Computed values

## PtV₂Te₆, neutral Pt antisite on the vanadium site in a sheet, supercell of 27 atoms
r²SCAN results
remark: doubtful
WF: 4.98 eV

## Sc₃Mn₂PdGe₃ (010) [Amm2], 22.5-Å-thick slab
HSE06 results
remark: not the ground state; doubtful
WF: 3.46 eV